DFT results

Task: estimate the strained cells' levels (r2SCAN, without spin-orbit coupling) result for SrPb4Se5 [I4/mmm] (temperature: 600, bands: hse06, carriers: electrons, doping: 19).
Answer: electron deformation potential 2.4 eV

Task: estimate the Eliashberg theory (on r2SCAN's linear response, with PBEsol's spin-orbit correction) result for Ge2Te3 [P-31m].
Answer: λ⟨ω²⟩ (r2SCAN, with any SOC correction) 80 meV² and Allen-Dynes logarithmic average frequency ωln (r2SCAN, any SOC correction included) 8.5 meV

Task: estimate the r2SCAN+rVV10 result for AgMgBe2AlTe5 [P1].
Answer: shear modulus of elasticity 23 GPa and elastic modulus (E) 60 GPa

Q: What does r²SCAN give for VRu3C [Pm-3m]?
A: The crystallographic density Dx is 9.62 g cm⁻³, the decomposition energy (negative if stable) is 301 meV atom⁻¹, the cohesive energy is 6.18 eV per atom and the Fermi-level density of states is 0.85 per eV per atom.

Q: What does optB86b-vdW give for LaYSnTe7 [Amm2]?
A: The crystallographic density Dx is 6.51 g cm⁻³, the decomposition energy (negative if stable) is 40 meV atom⁻¹ and the Fermi-level density of states is 0.34 per eV per atom.

Q: What does r²SCAN give for AlB4 [P6/mmm]?
A: The hyperbolic bandwidth is 0.00 eV, the C* value in CIELAB colour space is 47, the CIELAB L* is 69, the a* is 25, the CIELAB yellow-blue coordinate b* is 40 and the minimum plasma energy over polarizations is 7.09 eV.

Task: estimate the r²SCAN result for ScWN3 [R-3].
Answer: enthalpy of formation -1.10 eV per atom

Experimentally, Li3N (P6/mmm) has a formation enthalpy of -165 kJ/mol (298 K).
Task: estimate the r²SCAN result for alpha-Li3N.
Answer: enthalpy of formation -0.45 eV per atom